LDA predicts that polar orthorhombic HfO2 (space group 29) with cation-site In at 12.5% and compensating O vacancies on 3.12% of the O sublattice (stress-free, one quasi-random Hf28In4O62 cell, uniform polarization reversal through the tetragonal structure) (remark: not checked against measurements; the tetragonal structure is no minimum here, so the path may pass by others) has a polarization reversal barrier of 60.0 meV per formula unit, a relative energy of the reversed state (initial state = 0, dopants not redistributed) of 36.4 meV per formula unit and a switched charge density along c divided by two (Ps) of 45.2 μC cm⁻².
ωB97M-V/SMD//B3LYP-D4 predicts that the intermediate in the aqueous oxidation of the Si-Si bond of Si(SiH3)(OH)F-SiH3 (a cluster model of silicon) by HO2⁻ (3 further explicit waters, etchant at 1 mol/L, multistep oxidation; at this point: adduct) has a Si–Si(leaving group) Wiberg bond index of 0.88, a q_IAO(central Si) of 1.15 e and an IAO charge q(Si) of the leaving atom of 0.29 e.
HSE06 predicts that P on As's site in zinc-blende GaAs in F-43m (neutral) has a nearest-neighbor P–Ga distance (4 Ga atoms) of 2.39 Å and a P–Ga bond-stretching force constant (4 nearest Ga neighbours) of 5.9 eV/Å².
harmonic transition-state theory on rev-vdW-DF2 gives the reaction MoH2Cp2* → MoH2(cyclo[CCHCHCHCH])(Cp)* + H* on Mo/N-terminated β-Mo2N(001) (remark: this method missed its lab check on barriers; it probably has a faster way to split) a log10(kf/s⁻¹) at 200 °C of 8.7, a log10(kf/s⁻¹) at 300 °C of 9.4, a log10(kf/s⁻¹) at 400 °C of 9.9, a log10 of the reverse rate coefficient in s⁻¹ per surface site at 300 °C, for unit coverages of the reacting species of 5.6 and a log10 of the probability of reaction per surface impingement from the gas at 300 °C of 0.0.
ωB97M-V/SMD//B3LYP-D4 with no outer waters predicts that [NiCl(OH)(H2O)4] in aqueous solution (octahedral, triplet) has an IAO partial charge of Ni of 1.35 e, an IAO-derived charge of ligand Cl of -0.81 e, an IAO charge on the hydroxide ligand of -0.82 e, an average net charge per water ligand from IAO population analysis of 0.07 e, a net atomic charge of the most positive H from IAO population analysis of 0.428 e and a spin population ρs(Ni) of 1.77.
RPBE//rev-vdW-DF2 gives NO adsorbed on the Si-terminated C54 TiSi2(111) surface (remark: the same calculation in rev-vdW-DF2 missed its lab check on binding energies) a harmonic ΔG_ads at 200 °C, 10 Pa of -0.41 eV, a harmonic ΔG_ads at 300 °C, 10 Pa of -0.15 eV and a harmonic ΔG_ads at 400 °C, 10 Pa of 0.11 eV.
ωB97M-V/SMD//B3LYP-D4 gives aqueous-phase Si–O bond scission in the SiO2 cluster model Si(OSiH3)(OH)2-OSiH3 by HO2⁻ without O–O cleavage in the anion (3 further explicit waters, etchant at 1 mol/L, associative path) (remark: this method missed its lab check; the change with temperature is unreliable) a Gibbs free energy barrier at 80 °C (largest rise from the reactants or any preceding minimum) of 67.2 kJ/mol and a log10 of the pseudo-first-order Eyring rate constant per bond in s⁻¹ at 80 °C and 1 mol/L etchant of 2.9.
rev-vdW-DF2//r2SCAN+rVV10 predicts that H2 adsorbed on Si(100)-(2×1), with one H on each dimer atom, carrying the product of Mo(CO)6 → Mo(CO)5* + CO (1.18 nm² cell) (remark: not checked against measurements) has a molecular ΔE_ads (negative for binding) of -0.07 eV.